DFT results

DFT (PBEsol) gives tetragonal (P42/nmc) Hf0.25Zr0.75O2 with Ge on 6.25% of the cation sites (stress-free, one quasi-random Zr23Hf7Ge2O64 cell) (remark: the same calculation in r2SCAN+rVV10 missed its lab check) a ΔE vs. Pca2_1 of -5.2 meV per formula unit.
CCSD(T)//ωB97X-D3(BJ) gives the gas-phase dissociative electron attachment e⁻ + SiMe2Cl → SiMe2⁻ + Cl (remark: not checked against measurements) a thermochemical threshold at 0 K of 3.27 eV.